Calculated properties

| Crystal | Space group | Method | Remark | Result |
|---|---|---|---|---|
| intermetallic Ti2PdCu2Zn2 | R-3m | DFT (PBEsol) | - | a-axis lattice constant 4.242 angstrom; unit-cell edge length c 18.34 angstrom; crystallographic density D_x 8.018 g/cm^3; average nearest-neighbour interatomic distance 2.502 angstrom; minimum distance between any two atoms 2.470 angstrom |
| ordered Cd0.2Hg0.6Zn0.2Te | Imm2 | hybrid DFT (HSE06) | - | theoretical energy gap 0.5 eV |
| BaSr3Hf2Se8 | Pm | hybrid DFT (HSE06) | doubtful: the cell and its end members may not have kept one structure | energy relative to the composition-weighted average of Ba2HfSe4 and Sr2HfSe4 in their P21/m forms 10.41 meV/atom |
| intermetallic SrGa6 | P4/nbm | DFT (r2SCAN) | doubtful | lowest zone-centre optic mode frequency (negative when imaginary) -94.15 1/cm |